## Cu Σ5 (001) twist GB (fcc) with Zr, one solute atom per 0.64 nm²
RPBE results
remark: the same calculation in r2SCAN missed its lab check
lowest segregation energy, referenced to a substitutional site in bulk Cu (negative values favour segregation): -0.71 eV